First-principles data

Formula, System, Method, Remark, "Eem for hole capture at q = +6 (vertical, if radiative) [eV]", Vertical absorption energy for exciting a valence band electron to the defect at charge +7 [eV]
baddeleyite-type HfO2, "point defect As_O, on the O site with 3 Hf neighbours at a mean 2.08 Å, net spin 0 μB at charge +7 and 1 μB at charge +6", HISS, it has rearranged away from the named sites; one charge is never the lowest (negative U); an unsure charge correction; the host also self-traps holes; such values missed their lab check, 0.26, 5.27